| compound | symmetry | system | theory | remark | result | lab value |
|---|---|---|---|---|---|---|
| rhombohedral Sb | R-3m | -1% uniaxial strain along [1-100] | LDA (VWN) | doubtful | electronic density of states near the Fermi level (within about 0.2 eV) 0.085 states/eV per atom | - |
| Na2O | Fm-3m | - | optB88-vdW | doubtful | directionally averaged hole effective mass (harmonic mean) 4.960 m_e | - |
| CsCl-type ruthenium monosilicide | - | - | PBEsol | - | electronic density of states near the Fermi level (within about 0.2 eV) 0.116 states/eV per atom; directionally averaged bare plasma frequency 5.659 eV; ⟨ρλ⟩ (orientational average) 17.70 10⁻¹⁶ Ω m² | - |
| IrRhAl2 | P4/mmm | - | r2SCAN | - | cell volume per atom 13.3 Å3/atom | - |
| NaPCO | R3m | - | SevenNet-l3i5 (machine-learned potential) | without LO-TO splitting | highest phonon wavenumber at q = 0 (without LO–TO splitting) 1766 cm⁻¹ | - |
| hexagonal La2O3 | P-3m1 | -0.5% uniaxial strain along [11-20] | PBEsol | - | ⟨ε⊥⟩ 0.218 % | - |
| Ag2InGe | P4/mmm | - | PBEsol | - | ab-plane ρ × λ 8.702 10⁻¹⁶ Ω m²; out-of-plane (c-axis) ρλ product 10.84 10⁻¹⁶ Ω m² | - |
| ordered Al0.25Sc0.25In0.5N | R-3m | - | PET-OMAD-S (machine-learned potential) | - | bulk modulus B 200 GPa | - |
| cadmium germanium nitride | R-3m | - | PBEsol | - | average electron effective mass 0.11 m_e | - |
| Ti2HfCN2 | I4mm | - | PBEsol | - | formation energy from the elements -1.60 eV per atom | - |
| BeZn2Cu3 | P-3m1 | - | PBEsol | - | formation energy from the elements -0.06 eV per atom | - |
| cubic indium monophosphide | F-43m | +1.2% strain applied along the [110] axis | PBE+D3 | - | theoretical energy band gap 0.58 eV | unstrained InP (sphalerite, F-43m): band gap 1.35 eV (at Γ) |
| GaAl2SbP2 | P3m1 | - | PBEsol | - | formation energy from the elements -0.30 eV per atom | - |
| Pt2In3 | P-3m1 | - | PBE | - | electronic density of states near the Fermi level (within about 0.2 eV) 0.228 states/eV per atom | - |
| wurtzite ZnO | P63mc | -2.25% biaxial strain in the (0001) plane | GW (G₀W₀@PBE) | - | theoretical minimum direct band gap 2.001 eV | unstrained ZnO (P63mc): band gap 3.44 eV |
| rock-salt SnAs | Fm-3m | +2% uniaxial strain along [001] | PBEsol+SOC | - | theoretical energy band gap 0.00 eV | - |